Computed values

According to DFT (PBEsol), a lone copper adatom at an A step on Cu(111) whose edge has tungsten in every second site (remark: the same calculation in r2SCAN+rVV10 missed its lab check on metal adatoms; the added element's arrangement is assumed) has an atomic adsorption energy at the ascending step edge, relative to the free atom (negative if bound) of -4.124 eV.
At the r²SCAN+rVV10 level, the polar Pca2₁ phase of Hf0.75Zr0.25O2 with 12.5 cat.% La and compensating vacancies on 3.12% of O sites (unstressed, disorder represented by a single Hf21Zr7La4O62 quasirandom cell) shows an average low-frequency dielectric constant at constant strain of 25.2, a static dielectric constant along the long a axis at fixed strain of 23.0, a κ along b (static, fixed strain) of 24.4 and a κ along the polar axis c (static, fixed strain) of 28.3.